1. CsPuSnCl6 (cesium plutonium tin chloride) [No. 5]: r²SCAN+rVV10 Pu–Cl nearest-neighbor distance 2.70 Å, Sn–Cl nearest-neighbor distance 2.74 Å, Cs–Cl nearest-neighbor distance 3.43 Å
2. CaZnSnF6 (calcium zinc tin fluoride) [No. 149]: r²SCAN Zn–F nearest-neighbor distance 2.04 Å, Ca–F nearest-neighbor distance 2.25 Å, Sn–F nearest-neighbor distance 2.42 Å
3. AsBrCaMg [No. 166]: r²SCAN+rVV10 Mg–As nearest-neighbor distance 2.62 Å, Ca–Br nearest-neighbor distance 2.91 Å
4. NiZr4S8 (nickel zirconium sulfide) [No. 12]: r²SCAN Ni–S nearest-neighbor distance 2.45 Å, Zr–S nearest-neighbor distance 2.52 Å
5. intermetallic Ti4Ga3 [No. 176]: r²SCAN Ti–Ga nearest-neighbor distance 2.62 Å
6. Ag3Co(CN)6 [P-31m]: r²SCAN C–N nearest-neighbor distance 1.16 Å, Co–C nearest-neighbor distance 1.87 Å, Ag–N nearest-neighbor distance 2.03 Å
7. BrNaO2Se [No. 11]: r²SCAN Se–O nearest-neighbor distance 1.63 Å, Na–O nearest-neighbor distance 2.44 Å, Na–Br nearest-neighbor distance 2.86 Å
8. BaPb2S3 (barium lead sulfide) [No. 71]: r²SCAN+rVV10 Pb–S nearest-neighbor distance 2.96 Å, Ba–S nearest-neighbor distance 3.05 Å
9. F6OSr4 [No. 137]: r²SCAN Sr–O nearest-neighbor distance 2.39 Å, Sr–F nearest-neighbor distance 2.46 Å
10. intermetallic Ca3Zn2Ga4 [No. 12]: r²SCAN Zn–Ga nearest-neighbor distance 2.53 Å, Ca–Ga nearest-neighbor distance 3.10 Å
11. HKO3Te [No. 2]: r²SCAN H–O nearest-neighbor distance 1.00 Å, Te–O nearest-neighbor distance 1.85 Å, K–O nearest-neighbor distance 2.67 Å
12. intermetallic ZrNbAl2 [No. 62]: r²SCAN shortest Al–Al distance 2.62 Å, Nb–Al nearest-neighbor distance 2.77 Å, Zr–Al nearest-neighbor distance 2.82 Å